rhombohedral Ca₂Rh₃Sb (calcium rhodium antimonide) [R3̄m, no. 166] by DFT (r2SCAN) → V/N 19.1 Å^3/atom
η-AlF₃, temperature: 300 by Boltzmann equation in r²SCAN → r2SCAN direction-averaged lattice thermal conductivity κL at 300 K 14.0 W/(m·K), minimum principal component of κph(300 K) from the BTE at the r²SCAN level 13.98 W/(m·K), max/min LTC anisotropy at 300 K (DFT-r2SCAN + BTE) 1.00, average frequency-normalised phonon linewidth at 300 K (Boltzmann transport, r2SCAN) 1.00 %, wave-like tunneling fraction of the lattice thermal conductivity at 300 K from the Boltzmann transport equation with r2SCAN 5.42 % [observed: AlF3 (phase not stated): thermal conductivity 0.31 W/(m K) (cross-plane, 0.194-0.544 um film on sapphire)]
rhombohedral FePdO₂ (iron palladium oxide) [R3̄m, no. 166] by r²SCAN+U → compression modulus 174 GPa
triclinic ordered Mg₀.₇₅Cd₀.₂₅Sb₂ [P1, no. 1] by strained cells' levels (r²SCAN, without spin-orbit coupling) → deformation potential constant for holes 0.7 eV